When Cr4TiV in F-43m is calculated with PBEsol, the bulk modulus is 230 GPa.

We ran PET-OMat-S+D3(BJ) (machine-learned potential) on Al3As3GaSb in P3m1 and found that its bulk modulus is 65 GPa.

We ran PET-OMAD-S (machine-learned potential) on CuNScY2 in P4/mmm and found that its bulk modulus is 90 GPa.

When Al2IrNb in P4/mmm is calculated with r2SCAN, the bulk modulus is 190 GPa.

We ran MACE-MPA-0 (machine-learned potential) on ordered Sn0.2Ge0.1Si0.7 in R3m and found that its bulk modulus is 75 GPa.

When In5GaAsP3Sb2 in P1 is calculated with PBEsol, the bulk modulus is 57 GPa.

We ran SevenNet-0 (machine-learned potential) on Ti4NbCo5 in P4/mmm and found that its bulk modulus is 165 GPa.

When Zn2AsI in I-42d is calculated with PBEsol, the bulk modulus is 41 GPa.

We ran PBEsol on NiCuAl2 in R3m and found that its bulk modulus is 138 GPa.

When Ba2CdH6 in Fm-3m is calculated with PET-OMAD-S+D3(BJ) (machine-learned potential), the bulk modulus is 41 GPa.

We ran PBEsol on La2O6SiZn in R-3 and found that its bulk modulus is 182 GPa.

We ran PBEsol on C3NbRu2W3 in P3m1 and found that its bulk modulus is 288 GPa.

When B2O6SrY in R-3 is calculated with HSE06, the bulk modulus is 88 GPa.

When ScAl2N3 in Imm2 is calculated with PET-OMAD-S (machine-learned potential), the bulk modulus is 175 GPa.

When AgHfZn2 in F-43m is calculated with HSE06, the bulk modulus is 110 GPa.

When V6CN2 in P312 is calculated with PET-OMAD-S (machine-learned potential), the bulk modulus is 256 GPa.